Calculated properties

compound	system	functional	remark	nuclear quadrupole coupling constant C_Q of ¹⁷O [MHz]
low-density non-crystalline InGaZnO$_{4}$ (mass density 5.53 g/cm³)	O atom (bonded to 1 In and 2 Ga at 1.84 to 2.18 Å), defect-free, quenched sample 2	HSE06 on r²SCAN geometries	such values missed their lab check; a learned potential made the glass	4.97